Formula & Symmetry & Method & Result \\
\hline
Zr6RuSn2 & P-62m & r²SCAN & number of electrons in occupied 5p states per Sn atom 3.0; band center ε_5p − E_F of occupied Sn states -2.71 eV \\
ErTiSi & P4/nmm & r²SCAN & number of electrons in occupied 5d states per Er atom 2.1; band center ε_5d − E_F of occupied Er states -1.93 eV; number of electrons in occupied 3d states per Ti atom 2.9; band center ε_3d − E_F of occupied Ti states -1.39 eV; number of electrons in occupied 3p states per Si atom 3.3; band center ε_3p − E_F of occupied Si states -2.41 eV \\
lithium thallium tin bromide (LiTl2SnBr6) & P21/c & r2SCAN+rVV10 & number of electrons in occupied 4p states per Br atom 5.4; normalized first moment of the occupied Br 4p projected density of states about the VBM -2.81 eV \\
ZnAl2Se4 & I-4 & r²SCAN & number of electrons in occupied 3d states per Zn atom 10; normalized first moment of the occupied Zn 3d projected density of states about the VBM -6.12 eV; number of electrons in occupied 3p states per Al atom 1.7; number of electrons in occupied 4p states per Se atom 4.7; normalized first moment of the occupied Se 4p projected density of states about the VBM -2.09 eV \\
Remeika phase Sm3Rh4Sn13 & - & r²SCAN & number of electrons in occupied 5d states per Sm atom 2.2; band center ε_5d − E_F of occupied Sm states -2.82 eV; number of electrons in occupied 4d states per Rh atom 8.5; band center ε_4d − E_F of occupied Rh states -3.00 eV; number of electrons in occupied 5s states per Sn atom 1.5; band center ε_5s − E_F of occupied Sn states -7.41 eV \\
In-Ga-Sn compound In8GaSn5 & I-4 & r²SCAN & number of electrons in occupied 4p states per Ga atom 1.9; band center ε_4p − E_F of occupied Ga states -3.61 eV; number of electrons in occupied 5s states per Sn atom 1.5; band center ε_5s − E_F of occupied Sn states -6.73 eV; number of electrons in occupied 5p states per Sn atom 2.4; band center ε_5p − E_F of occupied Sn states -2.83 eV \\
yttrium copper oxide (YCu7O12) & Im-3 & r²SCAN & number of electrons in occupied 4d states per Y atom 1.1; normalized first moment of the occupied Y 4d projected density of states about the VBM -3.35 eV; number of electrons in occupied 3d states per Cu atom 9.0; normalized first moment of the occupied Cu 3d projected density of states about the VBM -3.38 eV; number of electrons in occupied 2p states per O atom 5.0; normalized first moment of the occupied O 2p projected density of states about the VBM -3.34 eV \\
half-Heusler MnNiSb & F-43m & r²SCAN & number of electrons in occupied 3d states per Mn atom 5.6; band center ε_3d − E_F of occupied Mn states -3.02 eV; number of electrons in occupied 3d states per Ni atom 9.0; band center ε_3d − E_F of occupied Ni states -2.18 eV; number of electrons in occupied 5s states per Sb atom 1.7; band center ε_5s − E_F of occupied Sb states -10.16 eV \\
C10H9AgF3N3O3S & P-1 & r2SCAN+rVV10 & number of electrons in occupied 4d states per Ag atom 9.8; normalized first moment of the occupied Ag 4d projected density of states about the VBM -1.15 eV; number of electrons in occupied 2p states per C atom 2.6; normalized first moment of the occupied C 2p projected density of states about the VBM -5.13 eV; number of electrons in occupied 2p states per O atom 4.9; normalized first moment of the occupied O 2p projected density of states about the VBM -3.10 eV \\
La-Mg-Au-Al compound La2MgAu3Al4 & P-4m2 & r²SCAN & number of electrons in occupied 3p states per Al atom 2.4; band center ε_3p − E_F of occupied Al states -2.57 eV \\
strontium palladium platinum germanide (Sr2Pd3PtGe4) & P-4m2 & r²SCAN & number of electrons in occupied 4p states per Ge atom 3.0; band center ε_4p − E_F of occupied Ge states -3.18 eV \\
NiFe(BO3)2 & R-3 & r2SCAN+U & number of electrons in occupied 2p states per O atom 5.0; band center ε_2p − E_F of occupied O states -3.60 eV \\